Simulation summary

r²SCAN run on (010) Pd3Sb2 surface (No. 72), thickness t = 5.4 Å (remark: doubtful) finished: average DOS within approximately ±0.2 eV of the Fermi level = 0.659 states/eV per atom
PBEsol run on Ga4SrBaO8 (No. 162), neutral Ba interstitial, 42-atom host supercell, chemical potentials taken from the elemental phases finished: formation energy = 2.05 eV
r2SCAN+SOC run on AuPt3La4 (No. 25), neutral Au interstitial, simulation box of 32 atoms finished: average DOS within approximately ±0.4 eV of the Fermi level = 0.672 states/eV per atom
HSE12s run on GeGaBiS (No. 156) finished: calculated energy band gap = 0.29 eV
TPSSh run on Sr2Al2O5 (Ima2) finished: calculated energy band gap = 4.12 eV
vdW-DF-cx run on Hf2Ti4In3 (C2/m), (100) surface, 20.7 Å film finished: average DOS within approximately ±0.2 eV of the Fermi level = 0.981 states/eV per atom
PBEsol run on (010) Al2ZnBa2 surface (No. 71), thickness t = 10.3 Å finished: workfunction = 3.34 eV
r²SCAN run on Sn3Ge7Si2 (No. 156), substitutional Sb impurity at the Sn site (next to 1 Ge and 3 Sn), on 1 of 9 sublattice sites finished: cell length a = 4.122 Å, lattice constant c = 20.64 Å, mean distance between the dopant and its 4 nearest neighbours = 2.739 Å, per-atom volume change ΔV/V_0 = 0.407 %
r2SCAN0 run on anorpiment (As2S3), substitutional Sb impurity at the S site (site 5 of 6), on 1 of 24 sublattice sites finished: calculated widest band gap in the vicinity of the Fermi level = 2.395 eV, calculated occupied-unoccupied gap = 2.395 eV, total spin magnetic moment of the cell = 1 μB, highest spin moment of any atom = 0.404 μB; vs observed: undoped As2S3 (phase not stated): band gap 2.6 eV
PBEsol run on Al8C3N4 (R-3m), P substituting for C (6-fold site), 1 in 9 finished: ΔE_sub = 1.65 eV
OFR2 run on Ba2Sr3InGa5 (P-6m2), La substituting for Sr (14-fold site), 1 in 12 finished: average DOS within approximately ±0.4 eV of the Fermi level = 0.575 states/eV per atom
optB88-vdW run on SrAuCuGe2 (I-4m2), Sn substituting for Ge, 1 in 10 (remark: doubtful: it includes the strain energy of another functional's geometry) finished: ΔE_sub = 0.15 eV
r²SCAN run on BiY2PS2 (No. 115) finished: calculated density = 5.994 g/cc, mean distance to the closest neighbouring atom = 2.791 Å, average distance from Bi to its 4 nearest neighbors = 2.781 Å, average distance from P to its 4 nearest neighbors = 2.781 Å
HSE06 run on In2GeSiO7 (No. 8) finished: calculated widest band gap in the vicinity of the Fermi level = 4.290 eV, calculated occupied-unoccupied gap = 4.290 eV
SevenNet-l3i5 (machine-learned potential) run on Ti3Si (No. 223), neutral Ti vacancy, silicon-rich, 32 atoms/cell finished: formation energy = 1.03 eV
LDA run on Ca2PtAl3 (P63/mmc), neutral Al-on-Pt antisite, 36-atom cell finished: average DOS within approximately ±0.4 eV of the Fermi level = 0.383 states/eV per atom